Calculated properties

Compound	Case	Theory	Remark	Result
Al adatom at a close-packed Ag(100) step	-	transition-state theory on PBEsol with r²SCAN+rVV10's prefactor	the same calculation in r2SCAN+rVV10 missed its lab check on barriers	step-edge diffusion hop rate per path along the lower side of the step at 25 °C 150000 s⁻¹; step-edge diffusion hop rate per path along the lower side of the step at 100 °C 5.1e+06 s⁻¹; step-edge diffusion hop rate per path along the lower side of the step at 250 °C 2.7e+08 s⁻¹; step-edge diffusion hop rate per path along the lower side of the step at 400 °C 2.5e+09 s⁻¹
silicon vacancy (V_Si) in the vicinity of the Si(001)-Si2N2O interface	depth 3.5 Å in Si (interface 1), site coordinated by 4 Si	HSE06	one site in one model; a broken-symmetry spin state; this method missed its lab check	vertical transition level relative to the Si valence band maximum, q = +1 → 0 0.20 eV; reorganization energy in the final charge state, q = +1 → 0 0.13 eV; vertical transition level relative to the Si valence band maximum, q = 0 → +1 -0.05 eV; reorganization energy in the final charge state, q = 0 → +1 0.12 eV; mass-weighted displacement ΔQ between charge states +1 and 0 1.6 amu^½ Å
amorphous 2:1:2 indium-gallium-zinc oxide	O atom (neighbours In at 2.07 Å (which has 5 O), In at 2.08 Å (5 O), In at 2.09 Å (5 O)), no defects, quench #5, broadening = 1 eV, energy calibrated to expt. ZnO peak	r²SCAN with half a core hole	not checked against measurements; a learned potential made the glass	absolute height of the 1st of 3 peaks in the oxygen K-edge absorption spectrum 1.02 Mb; oxygen K-edge photoabsorption cross section at peak 2 of 3 0.85 Mb; O K-edge XANES peak cross-section (peak 3 of 3) 0.58 Mb
amorphous 1:4:1 indium-gallium-zinc oxide	Ga atom (with a share of the trapped electrons; neighbours O at 1.79, 1.99 and 2.15 Å; nearest metal In at 2.63 Å; 1.9 Å from the defect) at an O vacancy holding one H (charge -1; as H on metal; the missing O was bonded to 1 In and 2 Ga; nearest metals In at 1.7 Å, Ga at 1.9 Å, Ga at 1.9 Å, Ga at 3.2 Å and Ga at 3.6 Å)	HSE06 on r²SCAN geometries	such values missed their lab check; a learned potential made the glass; metals trap two of the electrons, and in HSE06 such forms are almost never as stable as charge +1	nuclear quadrupole coupling constant C_Q of ⁷¹Ga -46.2 MHz; ηQ 0.42